formula & system & functional & remark & result \\
\hline
Pd_6/WC(0001)-W (clean surface, W-terminated) & energetically preferred flat adsorption geometry & r2SCAN+rVV10 & - & closest Pd···Pd contact within the cluster 2.86 Å; d$_{min}$ to surface W 2.59 Å; sum of the Bader charges of the cluster atoms -2.89 e; sum of the Hirshfeld spin moments of the cluster atoms 0.0 μB; cluster–support adhesion energy, E$_{adh}$ (gas-phase cluster fixed in the adsorbed geometry as reference, positive for binding) 21.42 eV \\
clean TiN(100) & inhibitor layer of methanethiol (bound by MeSH → CH3S* + ½ H2), 1.78 nm² periodic slab model & rev-vdW-DF2//r2SCAN+rVV10 & r2SCAN+rVV10 missed its lab check on layers' densities and losses; its electronic state is in doubt & reaction energy per molecule for raising the grafting density from 3.9 to 5 nm⁻² -1.06 eV; reaction energy per molecule for raising the grafting density from 5 to 5.6 nm⁻² -0.99 eV; reaction energy per molecule for raising the grafting density from 5.6 to 6.2 nm⁻² -0.35 eV; reaction energy per molecule for raising the grafting density from 6.2 to 6.7 nm⁻² -0.12 eV \\
La/Ta co-substituted Pca2₁ ZrO$_2$ (La on 6.25% of cation sites, Ta on 6.25% of cation sites) & zero external stress, single Zr$_{28}$La$_2$Ta$_2$O$_{64}$ SQS cell, concerted ferroelectric switching by O migration across the cation layers via Pbcm & PBEsol & the same calculation in r2SCAN+rVV10 missed its lab check; real films switch at far lower fields & intrinsic switching field from the maximum slope of the energy path, forward 14.5 MV/cm; E$_c$,int from the path's maximum slope, backward direction 14.3 MV/cm \\
initially bare α-quartz SiO2(0001), closed by siloxane bridges, after adsorbing 0.7 HF per nm² & 1.44 nm² cell & r2SCAN+rVV10 & a rebuilt layer, which a real surface needn't reach; from a provisional projection & initial mean ICOHP of intact O–Si backbonds, surface O later bonded to 1 added H -8.95 eV; final-state average ICOHP of the unbroken back bonds to Si of surface O atoms having 1 added H neighbours -9.46 eV \\
a-In–Ga–Zn–O with cation ratio In:Ga:Zn = 2:1:2 & O atom (bonded to 1 In, 1 Ga and 2 Zn; 3.65 Å from the defect) at interstitial H (charge -1; as a hydroxyl; nearest metals Ga at 2.5 Å, Ga at 2.6 Å, Zn at 2.7 Å, Zn at 2.7 Å and Zn at 3.0 Å) & r²SCAN & such values missed their lab check; a learned potential made the glass; it may ionize in a larger cell; metals trap two of the electrons, and in HSE06 such forms are almost never as stable as charge +1; includes a lasting rearrangement of the glass & ¹⁷O QCC (C_Q) 3.84 MHz; asymmetry parameter η of the electric field gradient tensor 0.64 \\
clean ruthenium (0001) surface & reaction Ru(EtCp)2 → C14H17Ru* + H* (by C-H scission; Ru(EtCp)2 = bis(ethylcyclopentadienyl)ruthenium) at a full inhibitor layer of (dimethylamino)trimethylsilane (bound by SiMe3(NMe2) → SiC5H14N* + ½ H2; 1.9 per nm²), 1.57 nm² periodic slab model & optB88-vdW//r2SCAN+rVV10 & not checked against measurements; the inhibitors move aside, over an unknown barrier & E(adsorbed products) − E(separated reactants) -0.47 eV \\
indium-doped Hf$_{0.5}$Zr$_{0.5}$O$_2$, monoclinic P21/c polymorph, 18.8% cation-site substitution, 4.69% of O sites vacant as compensation & unstressed, disorder represented by a single Hf$_{13}$Zr$_{13}$In$_6$O$_{61}$ quasirandom cell & PBEsol & not checked against measurements & ⟨ε$_∞$⟩ 4.97 \\
amorphous Ga-Zn oxide (Ga:Zn = 1:1) & O atom (bonded to 2 Ga and 1 Zn at 1.84 to 2.06 Å), defect-free, quenched sample 2 & r2SCAN with semicore states & such values missed their lab check; a learned potential made the glass & ¹⁷O QCC (C_Q) -3.10 MHz \\